Calculated properties

| Crystal | Space group | Case | Method | Remark | Result | measured |
|---|---|---|---|---|---|---|
| scheelite-type CaMoO4 | I41/a | - | PBEsol | - | Hill-averaged shear modulus G<sub>H</sub> 37.63 GPa; E<sub>Hill</sub> 97.96 GPa; C11 144.8 GPa; C12 64.12 GPa; C13 49.74 GPa; C33 127.2 GPa | shear modulus = 40 GPa (tetragonal, single crystal, 298 K, Hill average of single-crystal constants, adiabatic, ultrasonic pulse), Young's modulus = 103 GPa, C11 = 144 GPa (single crystal, 293 K), C12 = 66.4 GPa (single crystal), C13 = 44.6 GPa (single crystal), C33 = 128.2 GPa (tetragonal, single crystal, 298 K) |
| SiN2 | Pa-3 | B substituting for N, 1 in 16 | SevenNet-l3i5 (machine-learned potential) | - | substitutional energy 2.17 eV | - |
| BaCoO<sub>8</sub>Se<sub>2</sub> | R-3, No. 148 | O-site S (4-fold site), 1 out of 24 | PBEsol+DMFT | - | maximum dynamically screened moment of a d shell in the paramagnetic state 2.865 μB; largest unscreened (instantaneous) d-shell local moment 2.892 μB | - |
| Ca<sub>4</sub>MgSe<sub>5</sub> | R-3m, No. 166 | - | HSE06 | - | lattice parameter a 4.134 Å; lattice parameter c 50.70 Å | - |
| ilmenite-type zinc metastannate | - | Zn-site Re, 1 out of 8 | PBEsol | doubtful: differences from other cells or methods may come from unequal k-meshes, smearings or other settings | max. atomic spin moment m<sub>s</sub> 1.590 μB | - |
| AsCuS<sub>4</sub>Sn | Imma, No. 74 | neutral Sn monovacancy, 28-atom simulation cell | PBEsol | - | calculated energy gap between occupied and unoccupied states 0.000 eV | - |
| AgCa<sub>2</sub>Pd<sub>3</sub>Sb<sub>4</sub> | C222, No. 21 | - | HSE06 | - | density of states within about 0.4 eV of the Fermi energy 0.328 states/eV per atom | - |
| Ti3HfCN3 | Amm2 | - | MS0 | - | density of states within about 0.4 eV of the Fermi energy 0.339 states/eV per atom | - |